Computed values

Calculations on oxygen vacancy (V_O) in the vicinity of the SiO2/Si(001) interface (5.9 Å into the amorphous SiO2 from interface 1, total charge 0, reaction: Si-Si + HCl → Si-Cl + H-Si) with HISS (remark: one path at one site in one model; an end point may not be fully relaxed; may include a change elsewhere in the stack; not checked against measurements) yield a ΔEIS vs. neutral site + HCl(g) of 0.52 eV, an energy at the top of the minimum-energy path relative to the unreacted neutral site and isolated HCl of 2.64 eV and a final-state energy on the reaction path, measured from the unreacted neutral site and isolated HCl of 0.94 eV.